Calculated properties

Within PBE, a (001)-oriented LuScO3 surface in C2/m, no. 12 (11.7 Å film) is found to have an electron affinity of 2.11 eV.

Within LAK, a (100)-oriented Cu3KS2 surface in C2/m, no. 12 (13.2 Å film) is found to have an electron affinity of 2.90 eV.

Within r²SCAN, a 2D form of CdI2-type HfS2 (4 layers) is found to have an electron affinity of 5.22 eV.

Within PBE, a (010)-oriented GeSc2Se2Te2 surface in Imm2, no. 44 (8.5 Å film) is found to have an electron affinity of 4.15 eV.

Within PBEsol, a (001) thin film of NaCl (about 14 Å thick, with Ag for the outermost Na) is found to have an electron affinity of 4.21 eV.

a (001)-oriented AuTeI surface in P2_1/c, no. 14 (10.7 Å film) was studied in r²SCAN, where its electron affinity equals 4.94 eV.

a (11-20)-oriented CuPt-ordered InP0.5As0.5 surface in R3m, no. 160 (10.6 Å film) was studied in PBEsol, where its electron affinity equals 4.15 eV.

Within PBEsol, a (11-20)-oriented ordered Ga0.2Al0.8Sb surface in R3m, no. 160 (4.3 Å film) is found to have an electron affinity of 3.79 eV.